| crystal | space group | case | method | remark | result |
|---|---|---|---|---|---|
| otherwise hydrogen-terminated Si(110) surface | - | band of the antisymmetric Sn-H stretch of SnH3 bonded to Si (one mode per cell) at the reacting site after the step SnH4(g) → SnH3* + H* (at two bonded surface atoms (bare Si and bare Si)), 1.3 nm² cell | rev-vdW-DF2 | not checked against measurements; the product may have lower forms | infrared band strength per cell for out-of-plane polarisation 0.0 km/mol |
| vapor-phase conversion of AlH(CH₃)₂ to Al(CH₃CH(CH₃)O)(CH₃)₂ by protonolysis with CH₃CH(CH₃)OH (byproduct H₂) | - | - | ωB97X-D3(BJ) | - | ΔS_r(T = 298 K, P = 1 bar) -44.1 J/(mol K); zero-point energy correction to the reaction enthalpy -14.4 kJ mol⁻¹ |
| a-SiO₂ (normal density, bond-switching model) | - | one NO molecule, at one cell's bottleneck, centred 2.48 Å from the nearest atom of the undisturbed glass, closest contact O to O 2.63 Å | r2SCAN+rVV10 | not checked against measurements; the glass is a bond-switching model; the search can miss sites where the gas takes an electron or reacts | permeation barrier (highest point on the lowest-barrier path through the glass, relative to the free gas) 0.04 eV; diffusion activation energy E_D (maximum along the most favourable pathway through the glass, measured from the most stable site) 0.39 eV; ΔZPE (permeation barrier) 0.03 eV |
| polar orthorhombic HfO₂ | Pca2₁, orthorhombic | magnesium at the hafnium position adjacent to a vacancy on the oxygen sublattice, charge -1, spin 1/2, on the O site with 3 Hf at a mean 2.10 Å, about C1 symmetry | r2SCAN on HSE06 geometries | the electron may be partly the host's own | integrated spin density summed over all Hf sites 0.51 electrons; integrated spin density summed over all Mg sites 0.12 electrons; integrated spin density summed over all O sites 0.37 electrons |